First-principles data

orthorhombic RhCeSi<sub>2</sub> (space group Cmcm) by DFT-r2SCAN => cell volume per atom 18.5 Å³ per atom
monoclinic Pd<sub>2</sub>Sr<sub>2</sub>Sb (111) surface (space group C2/c) by r²SCAN+rVV10 => surface formation energy 0.98 J/m^2
monoclinic Hf<sub>3</sub>YN<sub>4</sub> (space group C2/m) by DFT-r2SCAN => shear modulus G 170 GPa, Young's modulus (Y) 415 GPa
Sr2AgZn (space group Amm2), neutral Sr vacancy by DFT-r2SCAN => total magnetic moment change ΔM upon vacancy formation 0.19 μB